## Li16Zn8Al16Se37S2 [P1], neutral Zn vacancy, Zn-rich
r²SCAN+rVV10 results
formation enthalpy: 0.17 eV

## L21 AlTiRu₂, V_{Ru}[0] defect, Ru-rich chemical potentials
DFT (r2SCAN) results
formation enthalpy: 2.39 eV

## Rb2AgPbBiTe4 [P3m1], neutral Ag vacancy, Ag-rich
r²SCAN+rVV10 results
formation enthalpy: 0.33 eV

## ZnMg₃O₄ [Pm3̄m], V_{O}[0] defect, O-rich chemical potentials
DFT (r2SCAN) results
formation enthalpy: 6.11 eV

## Ga₂Mg₂Se₅ [P3̄m1], V_{Se}[0] defect, Se-rich chemical potentials
r²SCAN+rVV10 results
formation enthalpy: 1.80 eV

## α-GaLiO₂, V_{O}[0] defect, O-rich chemical potentials
DFT (r2SCAN) results
formation enthalpy: 5.61 eV

## SnScAgSe₄ [Imma], V_{Ag}[0] defect, Ag-rich chemical potentials
DFT (r2SCAN) results
formation enthalpy: 0.99 eV

## W₂VNi₃O₁₂ [P2/c], v_{O}[0] defect, O-rich chemical potentials
DFT (r2SCAN) results
formation enthalpy: 0.84 eV

## CuSr₂AsTe [P6₃/mmc], V_{Cu}[0] defect, Cu-rich chemical potentials
DFT (r2SCAN) results
formation enthalpy: 0.04 eV

## FeCeGe₂ [Immm], V_{Fe}[0] defect, Fe-rich chemical potentials
DFT (r2SCAN) results
formation enthalpy: 0.79 eV

## LiCrSi2O6 [P21/c], neutral O vacancy, O-rich
r²SCAN+U results
formation enthalpy: 5.83 eV

## LiSrCaAlSbSe2 [R-3m], neutral Se vacancy, Se-rich
DFT (r2SCAN) results
formation enthalpy: 5.16 eV

## NbCsTeO₆ [P4₁22], V_{O}[0] defect, O-rich chemical potentials
DFT (r2SCAN) results
formation enthalpy: 2.37 eV

## Mg4W3TeO16 [C2], neutral O vacancy, O-rich
hybrid DFT (HSE06) results
formation enthalpy: 1.22 eV

## Tb2MnSe4 [Pnma], neutral Tb vacancy, Tb-rich
DFT (r2SCAN) results
formation enthalpy: 8.13 eV

## MnSb₂SiO₆ [P1̄], V_{O}[0] defect, O-rich chemical potentials
r²SCAN+U results
formation enthalpy: 3.59 eV

## FeLaGe₂ [P1̄], V_{Fe}[0] defect, Fe-rich chemical potentials
DFT (r2SCAN) results
formation enthalpy: 0.12 eV

## CuAu4 [R-3m], neutral Cu vacancy, Cu-rich
DFT (r2SCAN) results
formation enthalpy: 0.55 eV

## IrAsSe [P2₁], V_{As}[0] defect, As-rich chemical potentials
r²SCAN+rVV10 results
formation enthalpy: 3.89 eV

## Nb₃BiAgNa₁₁O₁₆ [Cm], V_{O}[0] defect, O-rich chemical potentials
r²SCANh results
formation enthalpy: 2.09 eV

## AlNb₃C₂ [P3̄m1], V_{Al}[0] defect, Al-rich chemical potentials
DFT (LDA) results
formation enthalpy: -1.14 eV

## In2Si2O7 [C2/m], neutral O vacancy, O-rich
DFT (r2SCAN) results
formation enthalpy: 5.40 eV

## Zn₂BiLi₃O₆ [C2/m], V_{O}[0] defect, O-rich chemical potentials
DFT (r2SCAN) results
formation enthalpy: 2.05 eV

## V₆Al₄MgLiO₁₆ [C222₁], v_{O}[0] defect, O-rich chemical potentials
DFT (r2SCAN) results
formation enthalpy: 6.11 eV